Within B3LYP-D4/C-PCM, transition state 2 in the aqueous-phase scission of the Ti-O bond of Ti(OH)3-OTi(OH)3, a cluster model of TiO2, by intact-O-O H2O2 (3 further explicit waters, etchant at 1 mol/L, a path on which the metal first binds the new group; at this point: H transfer) is found to have a distance between the central Ti and the leaving O of 1.805 Å and a magnitude of the imaginary frequency ν‡ of 646 1/cm.

Within B3LYP-D4/C-PCM, the second intermediate in the aqueous cleavage of the Ti-O bond of TiF3-OTi(OH)3 (a cluster model of TiO2) by HF (3 further explicit waters, etchant at 1 mol/L, a path on which the metal first binds the new group; at this point: with the bond whole and a new group other than water on the metal) is found to have a distance between the central Ti and the leaving O of 2.041 Å.

the fourth intermediate in the aqueous cleavage of the Ti-O bond of TiF3-OSi(OH)3 (a cluster model of a silicate of Ti) by H2O2 (keeping its O-O bond) (3 further explicit waters, etchant at 1 mol/L, a path on which the metal first binds the new group; at this point: with the bond whole and a new group other than water on the metal) was studied in B3LYP-D4/C-PCM, where its distance between the central Ti and the leaving O equals 2.434 Å.

Within ωB97X-D3(BJ), the product adduct Ti(CH3CH(CH3)O)3I···CH3CH(CH3)OH of the gas-phase protolysis of Ti(CH3CH(CH3)O)4 by HI (2S+1 = 1) is found to have an interatomic distance R(Ti-O) for the bond cleaved during the reaction of 2.22 Å, a Mayer bond order (MBO) of the Ti–O bond cleaved during the reaction of 0.35, an interatomic distance R(H-I) for the bond cleaved during the reaction of 2.66 Å, a Mayer bond order (MBO) of the H–I bond cleaved during the reaction of 0.06, a Ti–I distance (bond formed in the reaction) of 2.70 Å and a Mayer bond order of the Ti–I bond formed in the reaction of 0.81.